{"formula": "magnesium germanium nitride (MgGeN2)", "sg": "P3m1", "case": "ε_biax = +1.5% in the (0001) plane", "xc": "PBEsol on HSE06 bands+SOC", "remark": "doubtful", "electron mobility (strain-plane average, 300 K) [cm²/Vs]": 562.1}